compound	space group	system	theory	remark	result
potassium cadmium chloride (K2CdCl4)	C2/m	substitutional Br on the Cl site (next to 2 Cd), 1 out of 16	DFT (r2SCAN)	-	computed widest DOS gap near the Fermi level EF 4.174 eV; computed HOMO-LUMO energy gap ΔEHL 4.174 eV
InAl4P2As3	Cm	-	r²SCAN+D3(BJ)	doubtful	electron effective mass m* 0.33 m_0
AgCu2PS4	Pmn21	substitutional Te on the S site (site 2 of 3), 1 out of 16	hybrid DFT (HSE06)	-	lattice constant a 7.784 Å; b-axis lattice constant 6.334 Å; c-axis length 6.286 Å; avg. dopant–NN distance (4 neighbors) 2.560 Å; change in average atomic volume 2.509 %
TiC2O6	P21/c	substitutional B on the C site, 25% B-doped	DFT (r2SCAN)	doubtful: it relaxed to a cell whose proportions differ from the given one's by over 8%	computed widest DOS gap near the Fermi level EF 2.374 eV; computed HOMO-LUMO energy gap ΔEHL 0.351 eV
Rh3GeBi2	Cmc21	-	MACE-MPA-0 (machine-learned potential)	-	bulk elastic modulus 103 GPa
Hf2ZrSSe3Te2	Cm	-	optB88-vdW	-	computed VBM–CBM gap 0.00 eV
AgNCO	R-3	substitutional B on the N site, 1 out of 12	PET-OMat-S (machine-learned potential)	-	substitution energy 0.00 eV
intermetallic SrZnGa	P63/mmc	-	PET-OMat-S (machine-learned potential)	doubtful: it relaxed to a cell whose proportions differ from the given one's by over 8%; without LO-TO splitting	highest-frequency Γ mode without LO–TO splitting 165 cm⁻¹
D019 MoIr3	-	substitutional Ni on the Ir site, 1 out of 18	DFT (r2SCAN)	-	substitution energy 0.58 eV
Cd3Zn4S3Te4	R3m	substitutional Bi on the Te site (next to 1 Cd and 3 Zn), 1 out of 12	BEEF-vdW	doubtful	total spin moment per cell 0.214 μ_B; maximum spin magnetic moment on a single atom 0.048 μ_B
radium lanthanum osmium oxide (Ra2LaOsO6)	Fm-3m	-	GAM	not the ground state	computed widest DOS gap near the Fermi level EF 0.414 eV; computed HOMO-LUMO energy gap ΔEHL 0.414 eV
RbSbF3Br	P-1	-	hybrid DFT (HSE06)	-	formation enthalpy -2.27 eV/atom
titanium sulfide (TiS2)	-	freestanding sheet	DFT (LDA)	-	average DOS within approximately ±0.4 eV of the Fermi level 0.268 states/eV per atom
intermetallic Ca4PdAu2Ag(11-20)	R-3m	7.6 Å thin film	hybrid DFT (HSE06)	doubtful	average DOS within approximately ±0.2 eV of the Fermi level 0.381 states/eV per atom
calcium zinc oxide (CaZnO2)	Pnma	substitutional Bi on the Ca site, 1 out of 8	hybrid DFT (HSE06)	-	computed widest DOS gap near the Fermi level EF 3.214 eV; computed HOMO-LUMO energy gap ΔEHL 0.000 eV
Nb3ReSe8	Cm	sheet, 1 layer	HSEsol	-	net spin moment 0.17 μ_B/atom
magnesium hafnium oxide (Mg2HfO4)	Fd-3m	neutral Mg vacancy, 28-atom cell, μi = μi(pure element)	DFT (PBEsol)	-	energy of formation 9.32 eV
barium copper oxide (BaCu2O2)	I41/amd	substitutional As on the O site, 1 out of 12	hybrid DFT (HSE06)	doubtful: it includes the strain energy of another functional's geometry	substitution energy 3.99 eV
Zr3Se4Te2	-	substitutional S on the Te site in a sheet, 25% S-doped	TASK	-	computed widest DOS gap near the Fermi level EF 0.745 eV; computed HOMO-LUMO energy gap ΔEHL 0.745 eV
Y4Zn2SnSiN8	Cm	-	hybrid DFT (HSE06)	-	computed VBM–CBM gap 1.78 eV
Sr4Hf3TiO12	P-1	N substituting for O (site 5 of 6), 1 in 24	DFT (PBEsol)	-	lattice constant a 5.701 Å; b-axis lattice constant 5.696 Å; c-axis length 8.081 Å; avg. dopant–NN distance (2 neighbors) 2.116 Å; change in average atomic volume 0.487 %
intermetallic MoNi8	I4/mmm	neutral antisite Mo on the Ni sublattice (next to 2 Mo and 10 Ni), Mo-rich limit, 27-atom supercell	MACE-MPA-0 (machine-learned potential)	-	energy of formation 0.47 eV
ordered Ta0.5Nb0.5AsSe	C2/c	-	DFT (r2SCAN)	-	average DOS within approximately ±0.4 eV of the Fermi level 0.514 states/eV per atom
intermetallic Ti2Ta2Zn(100)	Fmmm	5.2 Å thin film	DFT (LDA)	doubtful: it includes the strain energy of another functional's geometry	specific surface energy 2.52 J/m²
intermetallic Pd3Ni4(11-20)	R3m	3.9 Å thin film	PET-OMat-S (machine-learned potential)	-	specific surface energy 1.78 J/m²
intermetallic TiCoNiZn(100)	I-4m2	7.7 Å thin film	DFT (r2SCAN)	-	mean nearest-neighbour distance 2.431 Å; distance between the top and bottom atomic planes of the slab 6.190 Å; minimum nearest-neighbour distance 2.343 Å
AgSn2As3	Cc	(010) surface, 6.4 Å film	DFT (PBEsol)	-	computed VBM–CBM gap 0.00 eV
intermetallic Ta2W3	-	slab cut parallel to the (001) plane, thickness ≈ 8 Å, indexed as {100} in the underlying cubic cell, Mo substituted for the outermost W	DFT (r2SCAN)	-	average DOS within approximately ±0.2 eV of the Fermi level 1.429 states/eV per atom
Zr4CN3(11-20)	P-3m1	4.8 Å thin film	DFT (r2SCAN)	-	computed VBM–CBM gap 0.00 eV
intermetallic La2AgSn2(100)	P4/mbm	15.2 Å thin film	rMS-RPBEl	-	average DOS within approximately ±0.2 eV of the Fermi level 0.674 states/eV per atom
TaMoS2Se2	P2/m	-	r²SCAN+D3(BJ)	-	cell volume per atom 20.0 Å3/atom
intermetallic Pt2Al3	P-3m1	substitutional Mg on the Pt site, 1 out of 18	SCAN	-	average DOS within approximately ±0.4 eV of the Fermi level 0.175 states/eV per atom